Calculated properties

an O vacancy holding one H in amorphous InGaZnO4, mean over sites by HSE (remark: a learned potential made the glass; not checked against measurements; leaves out levels buried in the valence band, so may be too shallow; some of its traps are shallow in r2SCAN, and may ionise in a larger cell) -> filled Kohn-Sham defect level relative to the conduction band minimum, charge -1 -0.76 eV